Simulation summary

When a 2-atom Rh cluster on TiN(111) capped by 1 ML NH occupying the N sites of the following layer (lowest form found, unreacted with the surface) is calculated with r²SCAN+rVV10 (remark: this method missed its lab check; rests on an intact structure that is metastable against reacting with the surface; an idealized termination; the flat form isn't level), the E_b/n relative to isolated adatoms (positive = attractive) is 0.13 eV, the adatom detachment energy (one atom, final state an isolated adatom) is 0.26 eV, the formation energy per atom relative to the bulk metal is 3.38 eV and the binding energy per atom relative to free atoms (positive = bound) is 2.41 eV.
When the reaction O-H* + Hf(OiPr)4 → O-Hf(OiPr)3* + iPrOH (Hf(OiPr)4 = tetraisopropoxohafnium) on wurtzite-type CoO(0001) surface with a bridging OH coverage of 5.7 nm⁻² (model of the native oxide of Co) (1.40 nm² cell) is calculated with rev-vdW-DF2//r²SCAN+rVV10 (remark: r2SCAN+rVV10 missed its lab check on barriers; includes a rearrangement of the surface; this method nearly closes the oxide's gap), the activation barrier relative to the adsorbed state is 0.44 eV.
When one Mg atom on substrate-free graphene with a hexagonal six-atom vacancy whose 6 undercoordinated edge atoms are exchanged for O is calculated with RPBE on r²SCAN+rVV10 geometries (remark: the same calculation in r2SCAN+rVV10 missed its lab check), the binding energy at the most stable site, relative to the free atom (positive = bound) is -0.04 eV, the transition-state energy for penetration relative to the free atom is 0.56 eV, the energy of the lowest-energy site referenced to the adatom on the pristine sheet is -0.01 eV and the ΔE_TS for passing through the sheet (ref. adatom on pristine sheet) is 0.51 eV.
When a surface Ru atom (bonded to H and 9 Ru; level with the adsorbate-free surface's top heavy atom; one of 3 alike) beside reacted HCl (split into Cl (on Ru) and H (on Ru)) on bare Ru(0001) (coverage 0.99 per nm²) is calculated with r²SCAN on r²SCAN+rVV10 geometries (remark: other products may be lower), the ground-state Bader charge of Ru is 0.03 e and the Bader charge on Ru in the core-hole state, including the charge of the hole is -0.26 e.
We ran B2GP-PLYP-D3(BJ)//ωB97X-D3(BJ) on the gas-phase dissociative electron attachment e⁻ + Hf(NMe2)2(OEt) → Hf(NMe2)(OEt)⁻ + NMe2 (remark: not checked against measurements) and found that its thermochemical threshold E_th(0 K) is 3.74 eV.
We ran ωB97M-V/SMD//B3LYP-D4 on the first transition state for cleavage of the Si-N bond in the silicon nitride cluster model Si(NH2)2F-NHSiH3 by aqueous OH⁻ (2 further explicit waters, etchant at 1 mol/L, associative path; at this point: Si-O forms and H transfer) and found that its WBI of the Si–N bond to the leaving group is 0.77, its charge of the central Si in Knizia's intrinsic atomic orbital scheme is 1.83 e, its IAO partial charge of the leaving nitrogen atom is -1.21 e and its Si-O Wiberg bond order (forming bond) is 0.13.
When the gas-phase DEA reaction SnF3Br + e⁻ → SnF3 + Br⁻ is calculated with ωB97M-V//ωB97X-D3(BJ) (remark: not checked against measurements), the thermochemical threshold E_th(0 K) is -0.27 eV.
We ran LAK on r²SCAN geometries on a Ga atom (neighbours O at 1.85, 1.86, 1.86 and 1.86 Å; nearest metal Zn at 2.99 Å; 2.24 Å from the defect) at an O vacancy (charge +2; the missing O was bonded to 1 In, 2 Ga and 1 Zn; nearest metals Ga at 1.9 Å, Ga at 2.2 Å, Zn at 2.3 Å, In at 2.7 Å and Ga at 3.0 Å) in amorphous In-Ga-Zn-O (In:Ga:Zn = 2:3:1) (remark: such values missed their lab check; a learned potential made the glass) and found that its C_Q (e²qQ/h) of ⁷¹Ga is 16.6 MHz and its electric-field-gradient (EFG) asymmetry η is 0.72.